DFT results

Q: What does DFT-PBEsol give for a (100)-oriented surface of tetragonal TiGeO4 (space group No. 119) (5.6 Å slab)?
A: The surface energy σ is 0.77 J m-2.

Task: estimate the SevenNet-0+D3(BJ) (machine-learned potential) result for a (010)-oriented surface of orthorhombic ordered Hg0.5Zn0.5S (space group No. 33) (4.0 Å slab).
Answer: surface energy σ 0.39 J m-2

Q: What does DFT-r2SCAN give for the (110) surface of NbMoPd4 (space group Pmmm) (4.5 Å film)?
A: The surface energy σ is 1.84 J m-2.

Q: What does MACE-MPA-0 (machine-learned potential) give for a (11-20)-oriented surface of rhombohedral Cd2HgZn2Se5 (space group No. 160) (6.3 Å slab)?
A: The surface energy σ is 0.24 J m-2.